Computed values

| Crystal | Symmetry | Theory | Bulk modulus K [GPa] |
|---|---|---|---|
| Mn2FeCo | R3m | MEAM (force field) | 163 |
| CrPdAs | Pnma | MACE-MPA-0 (machine-learned potential) | 110 |
| ZrTa2Si2 | P4/mbm | MACE-MPA-0 (machine-learned potential) | 163 |
| Al2Ga3N3As2 | C2 | PET-MAD-S 1.6 (machine-learned potential) | 122 |
| Zr2VCoCu2 | C2/m | DFT (r2SCAN) | 156 |
| half-Heusler TiPtGe | - | vdW-DF3-opt2 | 160 |
| VMo | Pm-3m | vdW-DF3-opt2 | 236 |
| BaLuAuTe3 | Cmcm | SevenNet-l3i5 (machine-learned potential) | 33 |
| Hf5MoFe4 | P4/mmm | PET-OMat-S (machine-learned potential) | 167 |
| In4PAsBi2 | Amm2 | PET-OMAD-S (machine-learned potential) | 45 |
| Ca5PdAu4 | P4/mmm | PET-OMAD-S (machine-learned potential) | 56 |
| Ta6Cr5Mn | Immm | DFT-PBEsol | 242 |
| Ba8Au2P | C2/m | DFT-PBEsol | 15 |
| CsRbBi2O5 | P1 | DFT-PBEsol | 23 |
| Ir7Rh3 | C2/m | DFT-PBEsol | 362 |
| LiAuP2 | C2/m | PET-OMat-S (machine-learned potential) | 37 |
| Ti4CSb2 | I4/mmm | PET-OMAD-S (machine-learned potential) | 105 |
| Zr2VCu3 | R-3m | PET-OMat-S (machine-learned potential) | 120 |
| Y2Co2Ga | Cmmm | DFT-PBEsol | 90 |
| ZrCrAlC | P-6m2 | DFT-PBEsol | 124 |
| Ba4Si2SeS7 | P1 | MACE-MPA-0 (machine-learned potential) | 29 |
| SrAlGaS4 | I222 | hybrid DFT (HSE06) | 37 |
| Pt7Ni2 | P-31m | DFT-PBEsol | 270 |
| half-Heusler TiNiGe | - | DFT (LDA) | 172 |